(110) superlattice composed of the perovskites SrZrO3 and BaZrO3, 1 and 1 cation planes in turn, stress-free | r2SCAN+rVV10 (remark: not checked against measurements) | energy relative to 0.5 perovskite SrZrO3 + 0.5 perovskite BaZrO3 61.7 meV per formula unit